{"formula": "Cd6S5Se", "sg": "P-3m1", "case": "P substituting for S (site 2 of 3), 1 in 15", "xc": "DFT-PBEsol", "energy of substitution [eV]": 2.02}